DFT results

According to B2GP-PLYP-D3(BJ)//ωB97X-D3(BJ), gaseous B(OiPr)3 (name: triisopropoxyborane) (remark: not checked against measurements) has a vertical ionization energy of 9.91 eV and an adiabatic ionization energy (the cation is rearranged) of 8.77 eV.

At the r2SCAN on r2SCAN+rVV10 geometries level, the reaction Si-O + HF → Si-F + H-O of one molecule with one Si-O bond in non-crystalline MgSiO₃ (at one 1.7 Å bond picked as typical, with the attacked Si bonded to 4 O, and the leaving O to 2 Si and 1 Mg at angles of 110° and 111° to the bond) (remark: not checked against measurements; a learned potential made the glass; the search is unsure in glasses with a metal) shows an energy of the molecule beside the bond before it reacts (relative to the free gas and the empty glass) of 1.41 eV.

According to DD-PBE0, substitutional F at the O site in a-InGaZnO with In:Ga:Zn = 1:2:1 (at an O site originally bonded to Ga at 1.82 Å, Ga at 1.90 Å, In at 2.20 Å, Fermi level at the conduction band minimum, against ½F2 and ½O2) (remark: a learned potential made the glass; not checked against measurements; one site in one model) has a formation energy (charge +1) of -0.27 eV.

At the HSE06 ΔSCF on r2SCAN+rVV10 geometries level, an N atom (in C12H33N4Ti; bonded to H, 2 C and Ti) of reacted Ti(NEtMe)4 (turned into C12H33N4Ti (with H from the slab, on O)) on hydroxylated α-cristobalite SiO₂(101) (single silanols, 4.9 OH/nm²) (coverage 0.61 per nm²) (remark: not checked against measurements; other products may be lower) shows a core-level N 1s binding-energy shift (relative to N bonded to 2 C and Ti in gaseous Ti(NEtMe)4) of 2.53 eV.

According to ωB97M-V//ωB97X-D3(BJ), the homogeneous gas reaction in which VCl₄ and Al(CH₃)₃ swap ligands to yield V(CH₃)Cl₃ and Al(CH₃)₂Cl has a Eckart tunneling factor at the highest transition state (100 °C) of 1, a Eckart tunneling factor at the highest transition state (200 °C) of 1, a Eckart tunneling factor at the highest transition state (300 °C) of 1 and a Eckart tunneling factor at the highest transition state (400 °C) of 1.

At the ωB97X-D3(BJ) level, gaseous Pt(CH3O)(CH3)(cod) (cod: 1,5-cyclooctadiene) shows a dipole moment of 4.00 D.

At the HSE06 on r2SCAN+rVV10 geometries level, the polar Pca2₁ phase of HfO₂ with 37.5 cat.% Ce (stress-free, one quasi-random Hf20Ce12O64 cell) (remark: not checked against measurements; the polar phase is strongly distorted) shows a computed band gap (counting any defect levels) of 3.71 eV.

At the r²SCAN level, wurtzite-structure AlN alloyed with B at 8.33% cation-site occupancy, B atoms filling entire columns along c (stress-free, Al44B4N48 cell, uniform polarization reversal through the layered hexagonal structure) (remark: the same calculation in r2SCAN+rVV10 missed its lab check; real films switch at far lower fields) shows an intrinsic coercive field from the path's steepest slope (forward) of 37.6 MV/cm and an intrinsic coercive field from the path's steepest slope (backward) of 37.6 MV/cm.

At the r2SCAN on HSE06 geometries level, Tc on the Ga site in IGZO (InGaZnO$_{4}$) [P2/m] (Ga and Zn ordered in rows, charge +2, spin 1, about Cs symmetry, nucleus: In with 6 O at 2.15 to 2.31 Å, 3.67 Å from the atom with the most spin) shows a quadrupole coupling eQVzz/h of ¹¹⁵In of 209 MHz and a net spin on the atom (in its Voronoi cell) of 0.005 electrons.

According to RPBE//PBE0-D3(BJ), the gas-phase reaction Al(dmap)(CH3)2 → Al(CH3NCH2CH(CH3)O)(CH3)2 + CH3 (dmap: 1-dimethylamino-2-propoxide) (remark: not checked against measurements) has a reaction enthalpy at 298 K of 246.2 kJ/mol.

According to r2SCAN+rVV10, a surface Ni atom (bonded to 6 Al and 4 Ni, and to W of the adsorbate; 0.2 Å below the adsorbate-free surface's top heavy atom) beside reacted WF6 (split into F5W (on Al and Ni) and F (on Al)) on clean NiAl(110) slab (coverage 1.08 per nm²) (remark: other products may be lower) has a shortest bond length Ni-Al of 2.40 Å, a longest bond length Ni-Al of 2.60 Å, a shortest bond length Ni-Ni of 2.71 Å, a longest bond length Ni-Ni of 2.99 Å and a bond length Ni-W (to the adsorbate) of 2.28 Å.

According to r²SCAN, Mg-doped m-HfO₂ (P21/c), 6.25 cat% Mg, with 3.12% compensating O vacancies (clamped to the polar phase's (001) plane at 0% biaxial strain, in its own lowest orientation, one quasi-random Hf30Mg2O62 cell) (remark: not checked against measurements) has a mean static permittivity (at fixed strain) of 16.9, a static permittivity normal to the film (at fixed strain, with its long axis along the film's normal and its twofold axis in the film's plane) of 14.8, a mean optical permittivity of 4.43, a lowest principal static permittivity (at fixed strain) of 14.6, a middle principal static permittivity (at fixed strain) of 17.8 and a highest principal static permittivity (at fixed strain) of 18.2.

According to GGA-PBEsol, N at the coincidence interface of Rh(111) with β-Si3N4(0001) (one solute atom per 1.56 nm², matched at 25:3 surface cells, rotated by 30°, Si3N4 strained by 2% and 2%) (remark: not checked against measurements; an idealized interface, with no sites tried inside the Si3N4) has a segregation energy from an interstitial site in bulk Rh (negative if bound) (most stable site) of -1.04 eV.

At the PBEsol on r2SCAN geometries level, one extra La atom in organosilicate glass (SiCOH) with a 1:1 methyl:Si ratio (charge +1, Fermi level at mid-gap, mean over cells' lowest sites) (remark: not checked against measurements; the glass is a bond-switching model) shows a solution energy (against bulk La) of -0.26 eV and a solution energy (against a free La atom) of -5.00 eV.

At the ωB97M-V without VV10//ωB97X-D3(BJ) level, gaseous SeCl(NMe2) (name: chloro(dimethylamido)selenium) shows a dipole moment of 2.54 D.

According to harmonic transition-state theory on RPBE//rev-vdW-DF2, Ru(acac)(CO)₂* → Ru(CO)₂* + acac* on Ru(0001) (acac: acetylacetonate) has a log10 of the forward rate constant in s⁻¹ (200 °C) of 5.8, a log10 of the forward rate constant in s⁻¹ (300 °C) of 7.3, a log10 of the forward rate constant in s⁻¹ (400 °C) of 8.3 and a log10 of the backward rate constant in s⁻¹ (300 °C, per site at unit coverages) of 9.7.

At the B2GP-PLYP-D3(BJ)//ωB97X-D3(BJ) level, the reaction WHCl₅(g) + e⁻ → WCl₅⁻(g) + H(g) (remark: not checked against measurements) shows a thermochemical threshold energy at 0 K of -1.94 eV.

According to optB88-vdW//rev-vdW-DF2, IrF3 [R-3c] (remark: not checked against measurements) has a harmonic free energy of formation at 200 °C (from solid Ir and F2 gas at 1 bar) of -1.127 eV/atom, a harmonic free energy of formation at 300 °C (from solid Ir and F2 gas at 1 bar) of -1.064 eV/atom and a harmonic free energy of formation at 400 °C (from solid Ir and F2 gas at 1 bar) of -1.001 eV/atom.

According to r2SCAN-D4//ωB97X-D3(BJ), the gas-phase dissociation GaF3(CO) → GaF2(CO) + F (remark: not checked against measurements) has a bond dissociation energy at 0 K of 5.35 eV.

At the ωB97M-V//ωB97X-D3(BJ) level, gaseous SnF3(OH2) (name: aquatrifluorotin) (remark: not checked against measurements) shows an adiabatic ionization energy of 8.28 eV.

At the r²SCAN level, LaGa6 [P4/nbm] (r2SCAN structure) shows a ballistic conductance per area (across the (001) plane) of 0.171 ×10¹⁵ S/m², a ballistic conductance per area (across the (100) plane) of 0.277 ×10¹⁵ S/m², a ballistic conductance per area (across the (110) plane) of 0.308 ×10¹⁵ S/m², a ballistic conductance per area (across the (101) plane) of 0.250 ×10¹⁵ S/m² and a ballistic conductance per area (across the (111) plane) of 0.281 ×10¹⁵ S/m².

According to GGA-PBEsol, randomly located molybdenum vacancy defects (V_Mo) in dimolybdenum nitride (Mo₂N) [I4₁/amd, #141] (12.0 per 100 lattice sites, or 18% of the Mo sites) (remark: the perfect host distorts too; even the perfect host changes shape in PBEsol, so it may not keep this structure) has a density of states at the Fermi level of 0.53 states/(eV atom).

At the rev-vdW-DF2 level, an ordered monolayer of the phosphonic acid C6H7O3P (R-PO(OH)2 → RPO3* + H2, R = phenyl) on unmodified TiN (100) surface (3.2 molecules per nm², 2 per cell) shows a mean number of bonds to the surface of 3 per molecule and a mean bond length from the molecule's O to the surface's Ti of 2.01 Å.

At the r2SCAN+rVV10 level, the band of the Mo-N stretch of NH2 bonded to Mo (one mode per cell) at the reacting site after the step N-MoF5* + NH3 → N-MoF4(NH2)* + HF (earlier: MoF6 binds at N-H and loses F as HF; one surface proton had also moved) on β-Si3N4(0001) with 6.0 NH2 and 6.0 NH per nm² (1.5 nm² cell) (remark: such values missed their lab check in r2SCAN+rVV10; the product may have lower forms; less sure, as it couples to atoms that were held) shows a harmonic wavenumber of 692 cm-1 and a harmonic wavenumber with D in place of H of 653 cm-1.